r2SCAN on HSE06 geometries predicts that a Si dopant on a Hf site adjacent to a W dopant on a Hf site in monoclinic HfO₂ (charge 0, spin 1, about C1 symmetry, nucleus: O with 1 W at 2.03 Å and 2 Hf at 2.03 to 2.12 Å, 2.03 Å from the atom with the most spin) has an electric quadrupole interaction constant eQV_zz/h of O-17 of -2.82 MHz and a Voronoi spin population of the atom of 0.079 electrons.